Simulation summary

formula  space group  functional  result
Pd12P5  I4/m  DFT (r2SCAN)  partial DOS of Pd 4d states at EF per eV and Pd atom 0.33; partial DOS of P 3p states at EF per eV and P atom 0.49
Ta2CrSeS5  Cm  r2SCAN+rVV10  partial DOS of Cr 3d states at EF per eV and Cr atom 0.77; partial DOS of Ta 5d states at EF per eV and Ta atom 0.94; partial DOS of Se 4p states at EF per eV and Se atom 0.11; partial DOS of S 3p states at EF per eV and S atom 0.10
Al3CdLi4  P-4m2  DFT (r2SCAN)  partial DOS of Cd 4d states at EF per eV and Cd atom 0.010; partial DOS of Al 3p states at EF per eV and Al atom 0.36
ScCoGe  Pnma  DFT (r2SCAN)  partial DOS of Sc 3d states at EF per eV and Sc atom 0.30; partial DOS of Co 3d states at EF per eV and Co atom 0.36; partial DOS of Ge 4s states at EF per eV and Ge atom 0.010; partial DOS of Ge 4p states at EF per eV and Ge atom 0.14
Ir2RhFe  Pmm2  DFT (r2SCAN)  partial DOS of Fe 3d states at EF per eV and Fe atom 0.80; partial DOS of Rh 4d states at EF per eV and Rh atom 0.79; partial DOS of Ir 5d states at EF per eV and Ir atom 0.90
CuPd2Y3  P21/m  DFT (r2SCAN)  partial DOS of Y 4d states at EF per eV and Y atom 0.96; partial DOS of Pd 4d states at EF per eV and Pd atom 0.12; partial DOS of Cu 3d states at EF per eV and Cu atom 0.066
Ru3Tb2Si5  Ibam  DFT (r2SCAN)  partial DOS of Tb 5d states at EF per eV and Tb atom 0.15; partial DOS of Ru 4d states at EF per eV and Ru atom 0.21; partial DOS of Si 3p states at EF per eV and Si atom 0.090
PdCu2Si  I-4m2  DFT (r2SCAN)  partial DOS of Cu 3d states at EF per eV and Cu atom 0.14; partial DOS of Pd 4d states at EF per eV and Pd atom 0.25; partial DOS of Si 3p states at EF per eV and Si atom 0.53
Au2MgSc3  Pmc21  DFT (r2SCAN)  partial DOS of Sc 3d states at EF per eV and Sc atom 0.85; partial DOS of Au 5d states at EF per eV and Au atom 0.054
La2Ni2In  P4/mbm  DFT (r2SCAN)  partial DOS of La 5d states at EF per eV and La atom 0.65; partial DOS of La 4f states at EF per eV and La atom 0.098; partial DOS of Ni 3d states at EF per eV and Ni atom 0.40; partial DOS of In 5s states at EF per eV and In atom 0.045; partial DOS of In 5p states at EF per eV and In atom 0.65
In4Mg3La2  Cmce  DFT (r2SCAN)  partial DOS of La 5d states at EF per eV and La atom 1.09; partial DOS of La 4f states at EF per eV and La atom 0.073; partial DOS of In 5s states at EF per eV and In atom 0.043; partial DOS of In 5p states at EF per eV and In atom 0.45
Mn3CAs  Cmcm  DFT (r2SCAN)  partial DOS of Mn 3d states at EF per eV and Mn atom 0.43; partial DOS of C 2p states at EF per eV and C atom 0.17; partial DOS of As 4s states at EF per eV and As atom 0.017; partial DOS of As 4p states at EF per eV and As atom 0.19
Ti3MnRu2Al3  P-62m  DFT (r2SCAN)  partial DOS of Ti 3d states at EF per eV and Ti atom 0.56; partial DOS of Mn 3d states at EF per eV and Mn atom 0.31; partial DOS of Ru 4d states at EF per eV and Ru atom 0.47; partial DOS of Al 3p states at EF per eV and Al atom 0.27
ordered Hf0.5Ti0.5Rh  Cmcm  DFT (r2SCAN)  partial DOS of Hf 5d states at EF per eV and Hf atom 0.64; partial DOS of Ti 3d states at EF per eV and Ti atom 1.19; partial DOS of Rh 4d states at EF per eV and Rh atom 0.41
SnGaMg14  Amm2  DFT (r2SCAN)  partial DOS of Ga 4s states at EF per eV and Ga atom 0.084; partial DOS of Ga 4p states at EF per eV and Ga atom 0.38; partial DOS of Sn 5s states at EF per eV and Sn atom 0.049; partial DOS of Sn 5p states at EF per eV and Sn atom 0.47
Sr3Pt2Sb4  C2/m  r2SCAN+rVV10  partial DOS of Sr 4d states at EF per eV and Sr atom 0.24; partial DOS of Pt 5d states at EF per eV and Pt atom 0.28; partial DOS of Sb 5s states at EF per eV and Sb atom 0.025; partial DOS of Sb 5p states at EF per eV and Sb atom 0.40
GaSr2GeAs  P21/m  r2SCAN+rVV10  partial DOS of Sr 4d states at EF per eV and Sr atom 0.014; partial DOS of Ga 4s states at EF per eV and Ga atom 0.001; partial DOS of Ga 4p states at EF per eV and Ga atom 0.023; partial DOS of Ge 4s states at EF per eV and Ge atom 0.00; partial DOS of Ge 4p states at EF per eV and Ge atom 0.006; partial DOS of As 4s states at EF per eV and As atom 0.00
Al5Pd6  Immm  DFT (r2SCAN)  partial DOS of Pd 4d states at EF per eV and Pd atom 0.22; partial DOS of Al 3p states at EF per eV and Al atom 0.32
Sn2AgCoSc2  P3m1  DFT (r2SCAN)  partial DOS of Sc 3d states at EF per eV and Sc atom 0.64; partial DOS of Co 3d states at EF per eV and Co atom 0.84; partial DOS of Ag 4d states at EF per eV and Ag atom 0.066; partial DOS of Sn 5s states at EF per eV and Sn atom 0.007; partial DOS of Sn 5p states at EF per eV and Sn atom 0.27
YPdAu2  Pmmn  DFT (r2SCAN)  partial DOS of Y 4d states at EF per eV and Y atom 0.60; partial DOS of Pd 4d states at EF per eV and Pd atom 0.14; partial DOS of Au 5d states at EF per eV and Au atom 0.044
Ta2BS  P63/mmc  DFT (r2SCAN)  partial DOS of Ta 5d states at EF per eV and Ta atom 0.44; partial DOS of B 2p states at EF per eV and B atom 0.074; partial DOS of S 3p states at EF per eV and S atom 0.094
CdPt2Ca2  Immm  DFT (r2SCAN)  partial DOS of Ca 3d states at EF per eV and Ca atom 0.32; partial DOS of Pt 5d states at EF per eV and Pt atom 0.17; partial DOS of Cd 4d states at EF per eV and Cd atom 0.011
Ga3Zn4Sr2Ge  P-4m2  DFT (r2SCAN)  partial DOS of Sr 4d states at EF per eV and Sr atom 0.39; partial DOS of Zn 3d states at EF per eV and Zn atom 0.016; partial DOS of Ga 4s states at EF per eV and Ga atom 0.064; partial DOS of Ga 4p states at EF per eV and Ga atom 0.52; partial DOS of Ge 4s states at EF per eV and Ge atom 0.058; partial DOS of Ge 4p states at EF per eV and Ge atom 0.49
NiSrBN  P4/nmm  DFT (r2SCAN)  partial DOS of Sr 4d states at EF per eV and Sr atom 0.10; partial DOS of Ni 3d states at EF per eV and Ni atom 0.082; partial DOS of B 2p states at EF per eV and B atom 0.050; partial DOS of N 2p states at EF per eV and N atom 0.038
Al4NiLu  Cmcm  DFT (r2SCAN)  partial DOS of Lu 5d states at EF per eV and Lu atom 0.50; partial DOS of Lu 4f states at EF per eV and Lu atom 0.003; partial DOS of Ni 3d states at EF per eV and Ni atom 0.25; partial DOS of Al 3p states at EF per eV and Al atom 0.20
AlZn2Au4Ca  R-3m  DFT (r2SCAN)  partial DOS of Ca 3d states at EF per eV and Ca atom 0.45; partial DOS of Au 5d states at EF per eV and Au atom 0.073; partial DOS of Zn 3d states at EF per eV and Zn atom 0.007; partial DOS of Al 3p states at EF per eV and Al atom 0.40
Sn5In12Mg2  C2/m  DFT (r2SCAN)  partial DOS of In 5s states at EF per eV and In atom 0.10; partial DOS of In 5p states at EF per eV and In atom 0.34; partial DOS of Sn 5s states at EF per eV and Sn atom 0.074; partial DOS of Sn 5p states at EF per eV and Sn atom 0.43
TaV  P63/mmc  DFT (r2SCAN)  partial DOS of Ta 5d states at EF per eV and Ta atom 0.42; partial DOS of V 3d states at EF per eV and V atom 0.64
LaRh4Ga6  P-6m2  DFT (r2SCAN)  partial DOS of La 5d states at EF per eV and La atom 0.40; partial DOS of La 4f states at EF per eV and La atom 0.076; partial DOS of Rh 4d states at EF per eV and Rh atom 0.41; partial DOS of Ga 4s states at EF per eV and Ga atom 0.054; partial DOS of Ga 4p states at EF per eV and Ga atom 0.27
YbZr2H7  I4mm  DFT (r2SCAN)  partial DOS of Yb 5d states at EF per eV and Yb atom 0.058; partial DOS of Yb 4f states at EF per eV and Yb atom 0.29; partial DOS of Zr 4d states at EF per eV and Zr atom 0.28; partial DOS of H 1s states at EF per eV and H atom 0.004
Al3AuHf4  Pmm2  DFT (r2SCAN)  partial DOS of Hf 5d states at EF per eV and Hf atom 1.03; partial DOS of Au 5d states at EF per eV and Au atom 0.14; partial DOS of Al 3p states at EF per eV and Al atom 0.22
Mg2NiCuGa4  Amm2  DFT (r2SCAN)  partial DOS of Ni 3d states at EF per eV and Ni atom 0.33; partial DOS of Cu 3d states at EF per eV and Cu atom 0.062; partial DOS of Ga 4s states at EF per eV and Ga atom 0.050; partial DOS of Ga 4p states at EF per eV and Ga atom 0.26